[rev-vdW-DF2] subsurface carbon occupying an interstitial position in Ir(111), C areal density 1.7 nm⁻², energetically preferred site in the top 2.15 Å of the solid: C vibrational frequency (lowest of three modes, frozen lattice) = 517 cm-1, C local vibrational mode (LVM) frequency, middle of three, host frozen = 520 cm-1, largest of the three carbon vibration frequencies in the rigid-lattice approximation = 531 cm-1
[PBE0-D4//rev-vdW-DF2] solid Al(C17H30N3)(Me)2 (C17H30N3 has SMILES C1CCC(N=C([N-]C2CCCCC2)N2CCCC2)CC1), molecular crystal, space group Pbcn, 4 formula units per primitive cell (remark: the same calculation in rev-vdW-DF2 missed its lab check on differences between like compounds): static sublimation energy without vibrational contributions = 120.5 kJ/mol, heat of sublimation at 298 K (approximated as static energy − 2RT) = 115.6 kJ/mol, static sublimation energy (D4 dispersion term only) = 139.6 kJ/mol
[r²SCAN ΔSCF] amorphous In-Ga-Zn-O (In:Ga:Zn = 1:3:6), hydroxyl's O at interstitial H (charge +1) (remark: a learned potential made the glass; some sites aren't minima in HSE06; some sites include a lasting rearrangement of the glass): 1σ width of the O 1s core-level shift (CLS) distribution for 15 sites = 0.42 eV
[GGA-PBEsol] polar Pca2₁ phase of ZrO2 with 6.25 cat.% Gd and compensating vacancies on 1.56% of O sites, (111) film with ε_xx = ε_yy = -2% in the film plane, one Zr30Gd2O63 SQS supercell, homogeneous reversal, former spacer layers carrying the polarization afterwards and former polar layers acting as spacers (remark: the same calculation in r2SCAN+rVV10 missed its lab check; the polar phase is strongly distorted; real films switch at far lower fields): intrinsic switching field from the maximum slope of the energy path, forward = 4.9 MV/cm, homogeneous-switching coercive field from the path's steepest slope, backward = 3.7 MV/cm
[a collision-limit estimate on CCSD(T)//PBE0-D3(BJ)] gas-phase reaction SiCl3(OiPr) → SiCl2(OiPr) + Cl (remark: not checked against measurements): upper limit of log10 k∞ (k∞ in s⁻¹) at 200 °C = -33.9, upper limit of log10 k∞ (k∞ in s⁻¹) at 300 °C = -24.9, upper limit of log10 k∞ (k∞ in s⁻¹) at 400 °C = -18.6
[r2SCAN meta-GGA] layered hexagonal (held flat) Al0.83Sc0.17N with Y on 4.17% of the cation sites, stress-free, one quasi-random Al38Sc8Y2N48 cell (remark: not checked against measurements): unit-cell parameter a = 3.391 angstrom, cell parameter c = 4.281 angstrom
[r2SCAN meta-GGA] Si3N4 in #176, brittle cleavage on a (10-10) plane containing an interstitial hydrogen layer, β-Si3N4-type structure, 4.53 H per nm² or 1 per primitive cell of the plane, neutral cell, cut between atomic planes 1.24 Å apart, with Si outermost on both sides, with H on the relaxed surface after cleaving (remark: may depend on the slab's thickness; may be a surface state): ionization potential (IP) of the highest occupied state for the H-decorated surface = 3.92 eV
[r²SCAN+rVV10] bare Mo(110) surface, MoO2Br2 adsorbed on a full inhibitor layer of aniline (bound by aniline → C6H6N* + ½ H2; 2.6 per nm²), less one molecule per cell,, 1.54 nm² supercell: closest O···Mo contact, O of the molecule to Mo of the surface = 2.07 angstrom, shortest Mo(molecule)–Mo(surface) distance = 2.49 angstrom, Mo height of the precursor above the pristine layer's top heavy atom = -0.4 angstrom, Bader charge of the adsorbate = -2.49 e
[PBE0-D3(BJ)//ωB97X-D3(BJ)] gas-phase electron-impact dissociative ionization IrF2 + e⁻ → F⁺ + IrF + 2e⁻ (remark: not checked against measurements): thermodynamic threshold (T = 0 K) = 22.30 eV
[r2SCAN meta-GGA] Ba3Pt4Al4 in Cmcm, r2SCAN structure, axes b < a < c: ρλ along the a axis at constant λ = 26.4 ×10⁻¹⁶ Ω m², ρ₀λ product along b (constant mean free path approximation) = 36.3 ×10⁻¹⁶ Ω m², ρ₀λ product along c (constant mean free path approximation) = 24.2 ×10⁻¹⁶ Ω m², ρ·λ (constant-MFP model, with ρ taken as 3/Tr σ) = 28.1 ×10⁻¹⁶ Ω m²
[a collision-limit estimate on ωB97M-V//PBE0-D3(BJ) with Lindemann falloff] gas-phase reaction Cu(hfac)(cod) → Cu(cod) + hfac, cod: 1,5-cyclooctadiene, hfac: hexafluoroacetylacetonate (remark: not checked against measurements): log10 of the upper-bound first-order rate constant (s⁻¹) at 300 °C under 100 Pa of N2 = -23.7
[r2SCAN meta-GGA] H interstitial in amorphous In-Ga-Zn-O (In:Ga:Zn = 5:1:3), N = 168 atoms, sample 5 (remark: a learned potential made the glass; not checked against measurements; the RPA puts such levels lower in energy): level depth E_C − ε(+1/-1) with each charge at its own most stable site (charge -1 limited to the hydride form) = -1.49 eV
[TASK] H-decorated O vacancy near the interface of amorphous HfO2 on amorphous InGaZnO4, 5.7 Å into the a-HfO2 from interface 1 (remark: one site in one model; one charge is only metastable; the passivant doesn't stay bonded at the defect; includes a wider rearrangement of the stack; the same calculation in HSE06 missed its lab check): (+3/+2) charge transition level above the VBM of amorphous InGaZnO4 = 5.00 eV, (+3/+1) charge transition level above the VBM of amorphous InGaZnO4 = 2.65 eV
[ωB97M-V/C-PCM//B3LYP-D4 with no outer waters] the aqueous equilibrium [ReO2F3(HF)] + HF ⇌ [ReOF5(H2O)] (remark: not checked against measurements, and ωB97M-V/SMD's mean absolute error on binding constants is 8.1 log units): logarithmic equilibrium constant log K at 25 °C = -14.8
[r2SCAN meta-GGA] HfZrO4 in Pc, C on O's site next to F on O's site, polar orthorhombic phase, Hf and Zr in alternate (001) planes, charge +1, on the O site with 2 Zr at 2.04 to 2.16 Å and 1 Hf at 2.13 Å and the O site with 2 Hf at 2.04 to 2.13 Å and 1 Zr at 2.17 Å: Bader atomic charge at a single O site (distance to defect centre: 3.1 Å) = -1.33 e, Bader atomic charge at a single O site (distance to defect centre: 3.2 Å) = -1.33 e, Bader atomic charge at a single O site (distance to defect centre: 3.3 Å) = -1.32 e, Bader atomic charge at a single Hf site (distance to defect centre: 3.5 Å) = 2.57 e, Bader atomic charge at a single Hf site (distance to defect centre: 3.7 Å) = 2.65 e, O Bader charge averaged over 2 atoms located 3.8 Å from the center of the defect = -1.33 e
[r²SCAN+rVV10//rev-vdW-DF2] CNH* → CN* + H* on the Si-terminated (10-11) surface of hexagonal MoSi2 (remark: not checked against measurements; the surface itself rearranges): ΔE_rxn (species adsorbed separately) = -0.06 eV
[LAK on r²SCAN geometries] amorphous InGaZnO4 (cooled at 270 K/ps), In atom (bonded to 5 O at 2.06 to 2.23 Å), defect-free, quenched sample 5 (remark: such values missed their lab check, which had only other elements; a learned potential made the glass): C_Q (e²qQ/h) of ¹¹⁵In = 364 MHz
[rev-vdW-DF2//r²SCAN+rVV10] originally adsorbate-free (111) facet of bixbyite In2O3 after an uptake of 6.8 HCl per nm², removal of one surface atom as H2O(g), 1.78 nm² surface cell (remark: not checked against measurements; a rebuilt layer, which a real surface needn't reach; an upper bound): ΔE_removal at the most favorable site found, with any ligands drawn from the surface = 0.64 eV
[r²SCAN+rVV10] solid ZnF2 in P42/mnm, etch reaction ZnF2(s) + Hacac(g) → ZnF(acac)(g) + HF(g): overall reaction energy, normalised to the number of atoms removed = 2.31 eV
[r2SCAN meta-GGA] W on Zr's site in amorphous Zr41Si11N48, mean over sites (remark: not checked against measurements; a learned potential made the glass; some hops don't start from their lowest state; some hops differ from the host atom's; sites were chosen for an easy hop of the host's atom): E_bind to an adjacent Zr vacancy (> 0 for attraction) = 0.24 eV, excess activation energy of vacancy-mediated hopping over Zr's own (hop barrier difference less vacancy binding) = -0.22 eV
[RPBE//rev-vdW-DF2] the reaction Al(acac)* → Al* + acac* on Al/Rh-terminated RhAl(110), acac: acetylacetonate (remark: the saddle has no imaginary mode on a rigid slab; the barrier may be too low, as DFT didn't follow the whole path; DFT didn't follow the whole path): intrinsic activation energy of the surface step, from the adsorbed reactant = 3.19 eV
[r²SCAN on r²SCAN+rVV10 geometries] organosilicate glass (SiCOH) with two methyl groups to three Si (modelled as Si27C18O45H54), one CH4 molecule, at one cell's lowest site, centred 3.05 Å from the nearest atom of the undisturbed glass, closest contact H to H 2.53 Å (remark: not checked against measurements; the glass is a bond-switching model): solution energy (relative to the free gas, negative if bound) = -0.04 eV
[r²SCAN with HSE06 band edges] MgO, Cr dopant on a Mg site (Cr_Mg), growth conditions chosen to minimise the dopant's formation energy, chemical potentials of 0 eV (Cr) and -1.74 eV (Mg) referenced to the elements (remark: an unsure finite-size correction; not checked against measurements): formation energy at the VBM for charge state +3 = -4.58 eV
[LAK + Landauer transport] (10-11)[1-210] symmetric tilt grain boundary in AlB2-type TiB2 (remark: the same calculation in r2SCAN missed its lab check on pure metals' clean boundaries): area-specific resistance = 1.85 fΩ m², 1 − T̄ (T̄ = mean electron transmission probability) = 38.7 %, ballistic Landauer conductance per unit area = 0.2099 ×10¹⁵ S/m²
[r²SCAN+rVV10 with HSE06 band edges] ordered InAs0.25P0.75 in #215, O in an interstitial position (O_i), ordered alloy, under the most favorable growth conditions for the defect, Δμ_O = -3.27 eV relative to the elemental phase (remark: a lower state may be missing; not converged with the cell's size; not checked against measurements): formation energy at the VBM for charge state +1 = 2.08 eV
[r²SCAN ΔSCF on r²SCAN+rVV10 geometries] amorphous SiO2 bearing 4.1 OH groups per square nanometer, Si atom (in a molecule with no bond to the surface; bonded to H and 3 N) of intact adsorbed SiH(NMe2)3, adsorbed at an areal density of 0.69/nm² (remark: its lab check passed, but had no case like this; one small patch, and a learned potential made the glass; the surface is metastable, as it has a lower form): Si 2p3/2 XPS binding energy referred to the vacuum level of the surface before adsorption and calibrated to a single measured peak = 106.75 eV, Si 2p3/2 CLS relative to the substrate component = -2.11 eV, ΔBE_initial(Si 2p3/2) vs. substrate peak = -1.71 eV, relaxation contribution to the Si 2p3/2 chemical shift with respect to the substrate peak = -0.40 eV
[DFT-LDA] an antiparallel bilayer of CdI2-type ZnCl2 on H-MoTe2 sliding from AbA BaC to AbA CbA stacking, sites lettered from the bottom, anions in capitals, strained to a common lattice (remark: not checked against measurements): a = 3.465 angstrom, change in electrostatic potential difference across the slab (vacuum above minus vacuum below) = 2.5 mV, out-of-plane 2D switchable polarisation (magnitude of ΔP_z/2) = 0.011 pC/m, barrier to interlayer sliding (initial stacking AbA BaC) = 15.70 meV per unit cell, sliding barrier per area (initial stacking AbA BaC) = 1.510 meV/Å^2, sliding barrier (out of AbA CbA stacking) = 5.23 meV per unit cell
[r²SCAN+rVV10] a free-standing (001) film of 12 cation layers cut from polar orthorhombic (Pca21) ZrO2, polar axis c, with 1 × (F⁻ added on the positive face and O replaced by F on the negative face) per 27 Å² cell (remark: not checked against measurements; the k-mesh can miss a band edge): χ (bulk CBM, P⁺ surface) = 2.35 eV, χ (bulk CBM, P⁻ surface) = 2.99 eV
[RPBE-D3//r²SCAN+rVV10] AlMe2Cl adsorbed on bare α-Al2O3(0001), molecular adsorption, coverage 0.73 nm⁻² (remark: not checked against measurements; counts from the monomer, though the vapour can be largely dimers): ΔE_ads (negative means binding) = -3.88 eV
[GGA-PBEsol] polar o-ZrO2 co-doped on the cation sublattice with In (3.12%) and Nb (3.12%), unstressed, one Zr30InNbO64 SQS, +P to −P along the lowest unconstrained path located, 32 f.u. switched (remark: not checked against measurements): transition-state energy for polarization switching, relative to the initial polar state = 35.9 meV per formula unit
[harmonic transition-state theory on r²SCAN+rVV10//rev-vdW-DF2] reaction Ni(tmeda)* + O* → Ni(CH3N(CH3)CH2CHN(CH3)CH3)* + OH* on Ni(111), tmeda: tetramethylethylenediamine (remark: the same calculation in rev-vdW-DF2 missed its lab check on barriers; a lower minimum lies just before the saddle): log10 of the forward rate constant in site⁻¹ s⁻¹ at 200 °C and unit coverages = -0.6, log10 of the forward rate constant in site⁻¹ s⁻¹ at 300 °C and unit coverages = 1.8, log10 of the forward rate constant in site⁻¹ s⁻¹ at 400 °C and unit coverages = 3.5
[r²SCAN+rVV10] shorted PbTiO3-based FeCAP (P4mm phase, (001) orientation) with Pt(001) electrodes, 17 cation planes thick, ending in TiO2, fcc Pt strained to fit the film, abrupt single-domain model, with Zr in place of all the outermost cations at its top interface, polarized away from the top interface (remark: not checked against measurements): top-contact Schottky barrier for electrons minus that of the stoichiometric contact = -0.31 eV